First-principles data

Ti2PS2 in R-3m was studied in r²SCAN+D3(BJ), where its density of states within about 0.4 eV of the Fermi energy equals 0.431 states/eV per atom.
Au substituting for Al in NbRu2Al in Fm-3m (1 in 8) was studied in GGA-PBEsol, where its density of states within about 0.4 eV of the Fermi energy equals 0.380 states/eV per atom.
Within r²SCAN, Sc3Cu7Zn2 in C2/m is found to have a density of states within about 0.4 eV of the Fermi energy of 0.612 states/eV per atom.
A Ge dopant on a Sb site (Ge_Sb) (site 1 of 2) in In6NPSb4 in Pmm2 (1/8 substitution) was studied in SOGGA, where its density of states within about 0.4 eV of the Fermi energy equals 0.204 states/eV per atom.
Within mBEEF, Cd substituting for Cu in Y4RuCu2Zn in R-3m (1 in 8) is found to have a density of states within about 0.4 eV of the Fermi energy of 0.632 states/eV per atom.
Within HSE06, CrV3 in C2/m (remark: doubtful: this method may have relaxed the cell to another structure than the given one) is found to have a density of states within about 0.4 eV of the Fermi energy of 0.711 states/eV per atom.
Within BEEF-vdW, neutral antisite Sc on the Au sublattice (Sc_Au) in Zn3CuAu2Sc3 in P31m (27-atom supercell) is found to have a density of states within about 0.4 eV of the Fermi energy of 0.730 states/eV per atom.
Within r²SCAN, Pd2Ca6Ge in P31m is found to have a density of states within about 0.4 eV of the Fermi energy of 0.553 states/eV per atom.
Within r²SCAN, a neutral missing Au atom (v_Au) in AuSc4Se3 in P2/c (32-atom supercell) is found to have a density of states within about 0.4 eV of the Fermi energy of 0.558 states/eV per atom.
A neutral missing Si atom (v_Si) in AlSc2Si2 in P4/mbm (30-atom supercell) was studied in r²SCAN+rVV10, where its density of states within about 0.4 eV of the Fermi energy equals 0.414 states/eV per atom.
Neutral antisite La on the Zn sublattice (La_Zn) (site 1 of 3) in InZn4Ag3La2 in P-4m2 (30-atom supercell) was studied in GGA-PBEsol, where its density of states within about 0.4 eV of the Fermi energy equals 0.673 states/eV per atom.
Within GGA-PBEsol, MnLa2KO5 in Immm is found to have a density of states within about 0.4 eV of the Fermi energy of 0.191 states/eV per atom, a degree of spin polarisation around E_F of 81.47 % and a maximum local spin moment of 3.332 μ_B.
Within OFR2, Lu substituting for Ru in B2 RuAl in Pm-3m (1 in 16) is found to have a density of states within about 0.4 eV of the Fermi energy of 0.749 states/eV per atom.
Within GGA-PBEsol, a vanadium dopant on a W site (6-fold site) in Mo4W2C5Si in P3m1 (25% V substitution) is found to have a density of states within about 0.4 eV of the Fermi energy of 0.395 states/eV per atom.
Within r²SCAN, ZnPd2Mg in P4/mmm is found to have a density of states within about 0.4 eV of the Fermi energy of 0.227 states/eV per atom, a modulus of rigidity (Hill average) of 53.51 GPa, a Hill-averaged Young's modulus of 141.1 GPa, a second-order elastic constant C11 of 186.9 GPa, a second-order elastic constant C12 of 101.8 GPa and a second-order elastic constant C13 of 111.2 GPa.
Within r²SCAN+rVV10, Al3Co4Hf in P4/mmm is found to have a density of states within about 0.4 eV of the Fermi energy of 0.402 states/eV per atom, a degree of spin polarisation around E_F of 45.86 % and a maximum local spin moment of 0.553 μ_B.